Calculated properties

gaseous Mg(iPr-amd) (name: (N,N'-diisopropylacetamidinato)magnesium) was studied in binary-encounter-Bethe (BEB) theory on G0W0 levels//ωB97X-D3(BJ) (remark: not checked against measurements), where its electron-impact TICS at 50 eV equals 29.5 Å², its electron-impact TICS at 70 eV equals 30.7 Å², its electron-impact TICS at 100 eV equals 29.5 Å², its electron-impact TICS at 200 eV equals 23.0 Å², its electron-impact TICS at 500 eV equals 13.3 Å² and its electron-impact TICS at 1000 eV equals 8.01 Å².

gaseous MgCp (name: (cyclopentadienyl)magnesium) was studied in binary-encounter-Bethe (BEB) theory on G0W0 levels//ωB97X-D3(BJ) (remark: not checked against measurements), where its electron-impact TICS at 50 eV equals 15.1 Å², its electron-impact TICS at 70 eV equals 15.4 Å², its electron-impact TICS at 100 eV equals 14.5 Å², its electron-impact TICS at 200 eV equals 11.0 Å², its electron-impact TICS at 500 eV equals 6.27 Å² and its electron-impact TICS at 1000 eV equals 3.76 Å².

gaseous TiCl2(NH3) (name: amminedichlorotitanium) was studied in binary-encounter-Bethe (BEB) theory on G0W0 levels//ωB97X-D3(BJ) (remark: not checked against measurements), where its electron-impact TICS at 50 eV equals 14.3 Å², its electron-impact TICS at 70 eV equals 14.8 Å², its electron-impact TICS at 100 eV equals 14.3 Å², its electron-impact TICS at 200 eV equals 11.2 Å², its electron-impact TICS at 500 eV equals 6.52 Å² and its electron-impact TICS at 1000 eV equals 3.94 Å².

gaseous SnHEt2 (name: diethylhydridotin) was studied in binary-encounter-Bethe (BEB) theory on G0W0 levels//ωB97X-D3(BJ) (remark: not checked against measurements), where its electron-impact TICS at 50 eV equals 17.1 Å², its electron-impact TICS at 70 eV equals 17.4 Å², its electron-impact TICS at 100 eV equals 16.5 Å², its electron-impact TICS at 200 eV equals 12.5 Å², its electron-impact TICS at 500 eV equals 7.09 Å² and its electron-impact TICS at 1000 eV equals 4.24 Å².

Within binary-encounter-Bethe (BEB) theory on G0W0 levels//ωB97X-D3(BJ), gaseous Pt(acac) (name: (acetylacetonato)platinum) (remark: not checked against measurements) is found to have an electron-impact TICS at 50 eV of 23.1 Å², an electron-impact TICS at 70 eV of 24.4 Å², an electron-impact TICS at 100 eV of 23.9 Å², an electron-impact TICS at 200 eV of 19.3 Å², an electron-impact TICS at 500 eV of 11.5 Å² and an electron-impact TICS at 1000 eV of 7.04 Å².

gaseous Zn(EtCp) (name: (ethylcyclopentadienyl)zinc) was studied in binary-encounter-Bethe (BEB) theory on G0W0 levels//ωB97X-D3(BJ) (remark: not checked against measurements), where its electron-impact TICS at 50 eV equals 19.8 Å², its electron-impact TICS at 70 eV equals 20.8 Å², its electron-impact TICS at 100 eV equals 20.3 Å², its electron-impact TICS at 200 eV equals 16.5 Å², its electron-impact TICS at 500 eV equals 10.0 Å² and its electron-impact TICS at 1000 eV equals 6.21 Å².

Within binary-encounter-Bethe (BEB) theory on G0W0 levels//ωB97X-D3(BJ), gaseous CH2NHMe (name: methylaminomethyl radical) (remark: not checked against measurements) is found to have an electron-impact TICS at 50 eV of 8.25 Å², an electron-impact TICS at 70 eV of 8.72 Å², an electron-impact TICS at 100 eV of 8.47 Å², an electron-impact TICS at 200 eV of 6.70 Å², an electron-impact TICS at 500 eV of 3.92 Å² and an electron-impact TICS at 1000 eV of 2.37 Å².

gaseous Al(C5Me5) (name: (pentamethylcyclopentadienyl)aluminium) was studied in binary-encounter-Bethe (BEB) theory on G0W0 levels//ωB97X-D3(BJ) (remark: not checked against measurements), where its electron-impact TICS at 50 eV equals 29.6 Å², its electron-impact TICS at 70 eV equals 30.5 Å², its electron-impact TICS at 100 eV equals 29.1 Å², its electron-impact TICS at 200 eV equals 22.4 Å², its electron-impact TICS at 500 eV equals 12.8 Å² and its electron-impact TICS at 1000 eV equals 7.72 Å².

Within binary-encounter-Bethe (BEB) theory on G0W0 levels//ωB97X-D3(BJ), gaseous WCp(NO) (name: (cyclopentadienyl)(nitrosyl)tungsten) (remark: not checked against measurements; a ground state's spin is unsure; spin-contaminated) is found to have an electron-impact TICS at 50 eV of 21.3 Å², an electron-impact TICS at 70 eV of 22.3 Å², an electron-impact TICS at 100 eV of 21.6 Å², an electron-impact TICS at 200 eV of 17.1 Å², an electron-impact TICS at 500 eV of 10.1 Å² and an electron-impact TICS at 1000 eV of 6.11 Å².

gaseous Mg(NH2) (name: amidomagnesium) was studied in binary-encounter-Bethe (BEB) theory on G0W0 levels//ωB97X-D3(BJ) (remark: not checked against measurements), where its electron-impact TICS at 50 eV equals 6.71 Å², its electron-impact TICS at 70 eV equals 6.59 Å², its electron-impact TICS at 100 eV equals 6.07 Å², its electron-impact TICS at 200 eV equals 4.49 Å², its electron-impact TICS at 500 eV equals 2.51 Å² and its electron-impact TICS at 1000 eV equals 1.49 Å².

Within binary-encounter-Bethe (BEB) theory on G0W0 levels//ωB97X-D3(BJ), gaseous Cu(thd) (name: (2,2,6,6-tetramethyl-3,5-heptanedionato)copper) (remark: not checked against measurements) is found to have an electron-impact TICS at 50 eV of 34.2 Å², an electron-impact TICS at 70 eV of 36.8 Å², an electron-impact TICS at 100 eV of 36.5 Å², an electron-impact TICS at 200 eV of 30.2 Å², an electron-impact TICS at 500 eV of 18.5 Å² and an electron-impact TICS at 1000 eV of 11.5 Å².

Within binary-encounter-Bethe (BEB) theory on G0W0 levels//ωB97X-D3(BJ), gaseous HfCp2Me (name: bis(cyclopentadienyl)(methyl)hafnium) (remark: not checked against measurements) is found to have an electron-impact TICS at 50 eV of 32.7 Å², an electron-impact TICS at 70 eV of 33.8 Å², an electron-impact TICS at 100 eV of 32.3 Å², an electron-impact TICS at 200 eV of 25.1 Å², an electron-impact TICS at 500 eV of 14.5 Å² and an electron-impact TICS at 1000 eV of 8.72 Å².